formula  symmetry  system  method  remark  surface energy [J/m2]
Ti4Cr2Ge5  Ibam, orthorhombic  (1 0 0) slab  r2SCAN meta-GGA  -  1.54
Fr2PtSb2  Cmcm, orthorhombic  (3 5 0) slab  r2SCAN meta-GGA  -  0.19
Li2Mn2GeO5  Imm2, orthorhombic  (0 1 1) slab  r2SCAN meta-GGA  may be polar  0.73
FeAl2Ge  P4_2/mnm, tetragonal  (1 1 1) slab, alt. termination  r2SCAN meta-GGA  -  1.22